* amorphous oxide with a metal composition of In:Ga:Zn = 1:1:4, O vacancy (charge +1; the missing O was bonded to 1 Ga and 2 Zn; nearest metals Ga at 1.7 Å, Zn at 1.9 Å, Zn at 2.8 Å, Ga at 3.3 Å and Zn at 3.4 Å): LAK on r²SCAN geometries (remark: not checked against measurements; a learned potential made the glass; this form is never the stable one in HSE06) square root of the second central moment of the full EPR spectrum due to In, Ga and H hyperfine interactions 51.2 mT, overall ESR hyperfine broadening from In, Ga and H nuclei (standard deviation σ, single dominant nucleus excluded) 1.1 mT, normalized participation ratio of the spin density (~160-atom cell) 0.051
* N(CH3)3 adsorbed on the Pt (111) facet: detailed balance with unit sticking on r²SCAN+rVV10//rev-vdW-DF2 (remark: the same calculation in rev-vdW-DF2 missed its lab check on binding energies) log10 of the desorption rate constant in s⁻¹ at 200 °C -0.2, log10 of the desorption rate constant in s⁻¹ at 300 °C 2.8, log10 of the desorption rate constant in s⁻¹ at 400 °C 4.8